Compound	Case	Theory	Remark	log10 of the net turnover frequency in s⁻¹ at 150 °C, neglecting competing reactions	log10 of the net turnover frequency in s⁻¹ at 250 °C, neglecting competing reactions	log10 of the net turnover frequency in s⁻¹ at 350 °C, neglecting competing reactions	log10 of the net turnover frequency in s⁻¹ at 450 °C, neglecting competing reactions
amorphous HfO2 with 6.7 OH nm⁻² after the reaction O-H* + WF6 → O-WF5* + HF	reaction WF5* + H2 → WHF4* + HF, at a gas pressure of 10 Pa, in a 1.19 nm² simulation cell	transition-state theory on HSE06-D3(BJ)//r2SCAN+rVV10	not checked against measurements; one patch of a glass that a learned potential made; the precursor's own reaction is doubtful	-17.0	-13.4	-10.9	-9.1